Pd3Au2Bi in P-3m1 by r2SCAN => formation energy from the elements -0.16 eV/atom
tetragonal V₂Sb in P4/nmm, (001) slab by r2SCAN => r2SCAN-calculated energy of nondissociative adsorption of H₂O -0.11 eV
CaTiTeO6 in P312, (11-22) surface by r2SCAN => E_surf 1.00 J m⁻²
CuCd2GaSeS3 in Cm by DD-r2SCANH with spin-orbit coupling => calculated band gap E_g 1.87 eV